AuSn(0001) (P6₃/mmc) on CdSe(111)A (F4̄3m) by r²SCAN+rVV10 (remark: this method failed a lab check: work of separation) → work of separation per unit area 0.60 J m-2
Fe5Ga3Sn2 (Cmcm) by r²SCAN + spin-orbit coupling → magnetocrystalline energy 0.049 meV per magnetic atom, magnetic anisotropy field HK 0.72 T